We ran r2SCAN on Pd₃PtSb in C2/m and found that its ε2 at 3 eV excluding the intraband (Drude) term is 11 and its ε2 at 5 eV excluding the intraband (Drude) term is 6.5.
We ran r2SCAN on AcMg₂Au in Cmcm and found that its ε2 at 3 eV excluding the intraband (Drude) term is 9.3 and its ε2 at 5 eV excluding the intraband (Drude) term is 3.2.
We ran r2SCAN on Ba₄PdCu₃ in Pmm2 and found that its ε2 at 3 eV excluding the intraband (Drude) term is 8.3 and its ε2 at 5 eV excluding the intraband (Drude) term is 2.8.
When V₃Fe in Fm-3m is calculated with r2SCAN, the ε2 at 3 eV excluding the intraband (Drude) term is 21 and the ε2 at 5 eV excluding the intraband (Drude) term is 9.5.
We ran r2SCAN on Zr₂RuCu in P4/mmm and found that its ε2 at 3 eV excluding the intraband (Drude) term is 14 and its ε2 at 5 eV excluding the intraband (Drude) term is 12.
When Mg₂IrGa₆ in P-3m1 is calculated with r2SCAN, the ε2 at 0.5 eV excluding the intraband (Drude) term is 60, the ε2 at 0.75 eV excluding the intraband (Drude) term is 55, the ε2 at 1 eV excluding the intraband (Drude) term is 46, the ε2 at 1.25 eV excluding the intraband (Drude) term is 41, the ε2 at 1.5 eV excluding the intraband (Drude) term is 44 and the ε2 at 2 eV excluding the intraband (Drude) term is 23.
We ran r2SCAN on Sr2ZnAl4Si3 in P-4m2 and found that its ε2 at 3 eV excluding the intraband (Drude) term is 18 and its ε2 at 5 eV excluding the intraband (Drude) term is 6.0.
When Y3Sc2Cu3 in Immm is calculated with r2SCAN, the ε2 at 3 eV excluding the intraband (Drude) term is 7.7 and the ε2 at 5 eV excluding the intraband (Drude) term is 7.3.
When Zr₁₀Ga₆C in P-31m is calculated with r2SCAN, the ε2 at 3 eV excluding the intraband (Drude) term is 14 and the ε2 at 5 eV excluding the intraband (Drude) term is 9.5.
We ran r2SCAN on VNi₆Pt in P-6m2 and found that its ε2 at 3 eV excluding the intraband (Drude) term is 16 and its ε2 at 5 eV excluding the intraband (Drude) term is 6.4.
We ran r2SCAN on Ti₄AsN₂ in Cmcm and found that its ε2 at 0.5 eV excluding the intraband (Drude) term is 66, its ε2 at 0.75 eV excluding the intraband (Drude) term is 54, its ε2 at 1 eV excluding the intraband (Drude) term is 49, its ε2 at 1.25 eV excluding the intraband (Drude) term is 35, its ε2 at 1.5 eV excluding the intraband (Drude) term is 28 and its ε2 at 2 eV excluding the intraband (Drude) term is 21.
We ran r2SCAN on Zr₃Cu₄Ga₂ in C2/m and found that its ε2 at 3 eV excluding the intraband (Drude) term is 13 and its ε2 at 5 eV excluding the intraband (Drude) term is 11.
When MgHfZr₂ in R3m is calculated with r2SCAN, the ε2 at 3 eV excluding the intraband (Drude) term is 12 and the ε2 at 5 eV excluding the intraband (Drude) term is 7.1.
When ZrAuAl in P-62m is calculated with r2SCAN, the ε2 at 0.5 eV excluding the intraband (Drude) term is 39, the ε2 at 0.75 eV excluding the intraband (Drude) term is 33, the ε2 at 1 eV excluding the intraband (Drude) term is 32, the ε2 at 1.25 eV excluding the intraband (Drude) term is 40, the ε2 at 1.5 eV excluding the intraband (Drude) term is 26 and the ε2 at 2 eV excluding the intraband (Drude) term is 23.
When Rh₂SiSb in Pmc2₁ is calculated with r2SCAN, the ε2 at 3 eV excluding the intraband (Drude) term is 16 and the ε2 at 5 eV excluding the intraband (Drude) term is 12.
We ran r2SCAN on Ca₃Rh₂Ga₄ in C2/m and found that its ε2 at 0.5 eV excluding the intraband (Drude) term is 82, its ε2 at 0.75 eV excluding the intraband (Drude) term is 50, its ε2 at 1 eV excluding the intraband (Drude) term is 31, its ε2 at 1.25 eV excluding the intraband (Drude) term is 21, its ε2 at 1.5 eV excluding the intraband (Drude) term is 14 and its ε2 at 2 eV excluding the intraband (Drude) term is 13.
When BaGaGe in P-6m2 is calculated with r2SCAN, the ε2 at 3 eV excluding the intraband (Drude) term is 11 and the ε2 at 5 eV excluding the intraband (Drude) term is 7.5.
When ZnNi₂Se₃ in P-3m1 is calculated with r2SCAN, the ε2 at 3 eV excluding the intraband (Drude) term is 9.4 and the ε2 at 5 eV excluding the intraband (Drude) term is 7.5.
When Mg₃Al₁₃ in Amm2 is calculated with r2SCAN, the ε2 at 3 eV excluding the intraband (Drude) term is 7.0 and the ε2 at 5 eV excluding the intraband (Drude) term is 1.3.
When PdCu₄Al₂ in I4/mmm is calculated with r2SCAN, the ε2 at 0.5 eV excluding the intraband (Drude) term is 54, the ε2 at 0.75 eV excluding the intraband (Drude) term is 57, the ε2 at 1 eV excluding the intraband (Drude) term is 29, the ε2 at 1.25 eV excluding the intraband (Drude) term is 15, the ε2 at 1.5 eV excluding the intraband (Drude) term is 10 and the ε2 at 2 eV excluding the intraband (Drude) term is 6.1.
We ran r2SCAN on Pd₉CuSn₂ in P4/mmm and found that its ε2 at 0.5 eV excluding the intraband (Drude) term is 90, its ε2 at 0.75 eV excluding the intraband (Drude) term is 42, its ε2 at 1 eV excluding the intraband (Drude) term is 36, its ε2 at 1.25 eV excluding the intraband (Drude) term is 41, its ε2 at 1.5 eV excluding the intraband (Drude) term is 38 and its ε2 at 2 eV excluding the intraband (Drude) term is 23.
We ran r2SCAN on Zr₃NiIrCuAl₃ in P-6 and found that its ε2 at 3 eV excluding the intraband (Drude) term is 15 and its ε2 at 5 eV excluding the intraband (Drude) term is 10.
When ScCoRh₂B in P4/mmm is calculated with r2SCAN, the ε2 at 0.5 eV excluding the intraband (Drude) term is 14, the ε2 at 0.75 eV excluding the intraband (Drude) term is 17, the ε2 at 1 eV excluding the intraband (Drude) term is 19, the ε2 at 1.25 eV excluding the intraband (Drude) term is 24, the ε2 at 1.5 eV excluding the intraband (Drude) term is 31 and the ε2 at 2 eV excluding the intraband (Drude) term is 27.
When CaCuAl in Pnma is calculated with r2SCAN, the ε2 at 3 eV excluding the intraband (Drude) term is 8.0 and the ε2 at 5 eV excluding the intraband (Drude) term is 4.2.